OH-covered a-InGaZnO4 with 6.9 OH sites per nm², reaction O-H* + SiHCl3 → O-SiHCl2* + HCl (first ligand exchange), 1.16 nm² cell by transition-state theory on HSE06-D3(BJ)//r²SCAN+rVV10 (remark: r2SCAN+rVV10 missed its lab check on barriers; a higher saddle may lie on the way; one patch of a glass that a learned potential made; other bonds change too) → log10 of the rate constant of crossing the barrier in s⁻¹ (from the adsorbed state, 100 °C) 7.2, log10 of the rate constant of crossing the barrier in s⁻¹ (from the adsorbed state, 200 °C) 8.4, log10 of the rate constant of crossing the barrier in s⁻¹ (from the adsorbed state, 300 °C) 9.2, log10 of the rate constant of crossing the barrier in s⁻¹ (from the adsorbed state, 400 °C) 9.8
gas-phase reaction Ni(CH2CHCH2)Cp → NiHCp + CH2CCH2 by optB88-vdW//PBE0-D3(BJ) (remark: not checked against measurements) → reaction enthalpy at 298 K 298.8 kJ/mol
RhF5···SiH3F product complex formed by gas-phase abstraction from RhF6 by SiH3, triplet by PW6B95-D3(BJ)//ωB97X-D3(BJ) (remark: not checked against measurements) → enthalpy at 298 K relative to the separated reactants -531.5 kJ/mol
first-formed intermediate en route to Si-N bond rupture when H3PO4 attacks SiF3-N(SiH3)2 (a cluster representing silicon nitride) in water, 3 further explicit waters, etchant at 1 mol/L, associative path; at this point: adduct by ωB97M-V/SMD//B3LYP-D4 → Si-N Wiberg bond order (bond to the leaving group) 0.76, intrinsic atomic orbital charge on the central Si 1.95 e, intrinsic atomic orbital charge on the leaving N -1.33 e, Si-O Wiberg bond order (new bond) 0.61
otherwise hydrogen-terminated Si(110) surface, reaction SiH2Cl2(g) → SiH2Cl* + Cl* (dissociative adsorption; SiH2Cl goes to the Ge atom and Cl to the Si atom) at two bonded surface atoms (bare Si and bare Ge), 1.25 nm² cell by transition-state theory on r²SCAN+rVV10 (remark: this method missed its lab check on barriers) → log10 of the rate constant of crossing the barrier in s⁻¹ (from the adsorbed state, 800 °C) 10.8, log10 of the rate constant of crossing the barrier in s⁻¹ (from the adsorbed state, 1000 °C) 10.9
lone nickel atom on a free-standing one-layer 1H-WS2 membrane with one missing S atom in the top face, at the transition state for passing through by r²SCAN+rVV10 → height above the sheet's mid-plane -0.07 Å, Bader charge of Ni 0.04 e, Hirshfeld moment of Ni 0.00 μB, net spin moment 0 μB, shortest Ni-W distance 2.18 Å, shortest Ni-S distance 2.29 Å
gas-phase dissociative electron attachment e⁻ + InMe2(NEtMe) → InMe(NEtMe)⁻ + CH3 by B2GP-PLYP-D3(BJ)//ωB97X-D3(BJ) (remark: not checked against measurements) → thermochemical threshold energy at 0 K 1.06 eV
OH adsorbate on the N/Ti-terminated TiN(100) facet by r²SCAN+rVV10//rev-vdW-DF2 (remark: the same calculation in rev-vdW-DF2 missed its lab check) → formation energy (against H2O(g) and H2(g)) -1.12 eV
SiC (space group P63mc, hexagonal), glide by [0001] on the (10-10) slip plane, between atomic planes 1.78 Å apart by r²SCAN (remark: not checked against measurements) → unstable stacking fault energy (relaxed only along the normal) 4646 mJ/m², fraction of the slip at the energy's maximum (relaxed only along the normal) 0.28, greatest restoring stress (relaxed only along the normal) 48.54 GPa
a-InGaZnO (In:Ga:Zn = 1:3:2), In atom (bonded to 6 O; 3.81 Å from the defect) at an O vacancy holding one H (charge -1; as H on metal; the missing O was bonded to 1 In and 3 Ga; nearest metals Ga at 1.8 Å, Ga at 2.2 Å, In at 2.2 Å, Ga at 2.4 Å and Ga at 3.0 Å) by r²SCAN (remark: not checked against measurements; a learned potential made the glass; metals trap two of the electrons, and in HSE06 such forms are almost never as stable as charge +1; includes a lasting rearrangement of the glass; without the cell's charged background, about 0.2 eV higher per unit of positive charge; with the core hole its sign may differ) → initial-state In 1s binding-energy shift (relative to its element's mean in the defect-free film) 0.13 eV, initial-state In 1s binding-energy shift (relative to the same atom without the defect) -0.05 eV
otherwise hydrogen-terminated Si(110) surface, reaction Si2H5* → SiH* + SiH4(g) (elimination from an adsorbed fragment; the group's SiH3 leaves with one of its own H atoms) at two bonded surface atoms (Si-Si2H5 and Si-H), 1.25 nm² cell by rev-vdW-DF2//r²SCAN+rVV10 (remark: not checked against measurements) → reaction energy (to the separated products) 1.92 eV
the reaction CH2CCH2* → CH2C* + CH2* on Si-terminated IrSi(011) (axes b < a < c) by harmonic transition-state theory on rev-vdW-DF2 (remark: this method missed its lab check on barriers) → log10 of the forward rate constant in s⁻¹ (200 °C) 3.0, log10 of the forward rate constant in s⁻¹ (300 °C) 4.7, log10 of the forward rate constant in s⁻¹ (400 °C) 6.0, log10 of the backward rate constant in s⁻¹ (300 °C, per site at unit coverages) 7.6, log10 of the reaction probability per collision from the gas (300 °C) 0.0
gaseous TaI5, 10 Pa in 100 Pa of N2 by r²SCAN-D4//PBE0-D3(BJ) (remark: not checked against measurements) → log10 of the equilibrium fraction of formula units that are monomers (100 °C) 0.0, log10 of the equilibrium fraction of formula units that are monomers (200 °C) 0.0, log10 of the equilibrium fraction of formula units that are monomers (300 °C) 0.0, log10 of the equilibrium fraction of formula units that are monomers (400 °C) 0.0
germanium atom replacing tungsten in a free-standing 2H-WSe2 monolayer by r²SCAN+rVV10 (remark: such values missed their lab check) → transition level above valence band (-1/-2) 1.74 eV, transition level below conduction band (-1/-2) -0.04 eV, transition level relative to the vacuum level (-1/-2) -3.61 eV
pseudomorphic silver on gold (111) by rev-vdW-DF2 (remark: the same calculation in r2SCAN+rVV10 missed its lab check on wetting) → energy per atom to add monolayer 1 from the unstrained bulk metal (negative if it wets) -0.03 eV, energy per atom to add monolayer 2 from the unstrained bulk metal -0.02 eV, energy per atom to add monolayer 3 from the unstrained bulk metal 0.01 eV, change in surface energy from the first monolayer, against the bulk metal -0.07 J/m², binding energy per atom of the first monolayer against free atoms (positive if bound) 2.80 eV, energy per atom to bury the first monolayer under the substrate's top layer -0.12 eV
the transition state of the gas-phase ligand exchange Ir(acac)(CO)2 + SiH3N(CH3)2 → Ir(N(CH3)2)(CO)2 + SiH3OC(CH3)(CHC(CH3)(O)), singlet path, step 1 of 2; acac: acetylacetonate by ωB97X-D3(BJ) → Ir-O distance (bond that the reaction breaks) 2.06 Å, Ir-O Mayer bond order (bond that the reaction breaks) 0.39, Si-N distance (bond that the reaction breaks) 1.90 Å, Si-N Mayer bond order (bond that the reaction breaks) 0.76, Ir-N distance (bond that the reaction forms) 2.10 Å, Ir-N Mayer bond order (bond that the reaction forms) 0.47
F on O's site in amorphous Ga2O3, at an O site originally bonded to Ga at 1.86 Å, Ga at 1.94 Å, Ga at 2.05 Å, Ga at 2.08 Å by HSE06 (remark: a learned potential made the glass; not checked against measurements; one site in one model; a lower form of another sort isn't counted) → reaction energy of filling the O vacancy (negative if favourable) (from ½F2, charge 0 when empty and +1 when filled, Fermi level at the conduction band minimum) -3.21 eV, reaction energy of filling the O vacancy (negative if favourable) (from ½F2, charge +2 when empty and +1 when filled, Fermi level at the conduction band minimum) -4.43 eV
bare Mo(110), ordered monolayer of the alkyne C12H5F17 (R-C≡CH → RCC* + ½ H2, R = 1H,1H,2H,2H-perfluorodecyl), 2.38 molecules per nm², 1 per cell by BEEF-vdW on rev-vdW-DF2 geometries (remark: not checked against measurements) → reaction energy per molecule (from the uncoated surface and the gas, negative if favourable) -3.77 eV, work function of the uncoated surface 4.79 eV
CH2CH(ads) → C2H2(ads) + H(ads) on NiSi(111) with mixed Ni/Si termination by r²SCAN+rVV10//rev-vdW-DF2 (remark: not checked against measurements) → reaction energy (each species adsorbed separately) 0.15 eV
one Al atom on defect-free freestanding single-layer 1T-PtS2 by rev-vdW-DF2 on r²SCAN+rVV10 geometries (remark: not checked against measurements) → barrier to pass through the sheet from its deepest site 2.50 eV
a-InGaZnO (In:Ga:Zn = 1:3:6), Ga atom (with a share of the trapped electrons; neighbours O at 1.88, 1.93 and 1.97 Å; nearest metal Zn at 2.97 Å; 1.75 Å from the defect) at an O vacancy (charge 0; the missing O was bonded to 1 In, 1 Ga and 1 Zn; nearest metals Ga at 1.7 Å, In at 1.8 Å, Zn at 2.5 Å, Zn at 3.3 Å and Zn at 3.5 Å) by HSE06 ΔSCF on r²SCAN geometries (remark: not checked against measurements; a learned potential made the glass) → core-level Ga 2p binding-energy shift (relative to its element's mean in the defect-free film) -0.40 eV
hydroxylated monoclinic HfO2(-111), with 2.3 terminal OH and 2.3 bridging OH per nm², C atom (bonded to 2 H and 2 C; C-C 1.52 to 1.53 Å) of intact adsorbed BuPO3H2, coverage 0.76 per nm² by r²SCAN on r²SCAN+rVV10 geometries (remark: at best metastable, as a reacted form is lower) → Bader charge of C (ground state) 0.01 e, Bader charge of C (with the core hole, counting its charge) -1.06 e, adsorbate's gain of Bader electrons with the core hole (which overstates the charge transfer) 0.08
KZrS2 (space group R-3m), r2SCAN structure by HSE06 (remark: the lattice has imaginary phonons at 295 K in one or more functionals) → product ρλ of resistivity and mean free path (constant mean free path, along a) 13.9 ×10⁻¹⁶ Ω m², product ρλ of resistivity and mean free path (constant mean free path, along c) 280 ×10⁻¹⁶ Ω m², product ρλ of resistivity and mean free path (constant mean free path, from the conductivity's mean over directions) 20.4 ×10⁻¹⁶ Ω m²
Si(SiH3)2(OH)-SiH3 + HO2⁻ reaction in water (Si–Si bond oxidation, silicon cluster model), 2 further explicit waters, etchant at 1 mol/L, multistep oxidation by LC-ωPBE-D3(BJ)/SMD//B3LYP-D4 (remark: this method missed its lab check) → Gibbs energy of the reactant complex relative to the separated reactants (25 °C) -0.9 kJ/mol, Gibbs energy of the first transition state relative to the separated reactants (Si-O forms, 25 °C) 26.6 kJ/mol, Gibbs energy of the intermediate relative to the separated reactants (adduct, 25 °C) 30.1 kJ/mol, Gibbs energy of the second transition state relative to the separated reactants (Si-O forms, Si-Si breaks, O-O breaks and H transfer, 25 °C) 42.4 kJ/mol, Gibbs energy of the product complex relative to the separated reactants (25 °C) -519.8 kJ/mol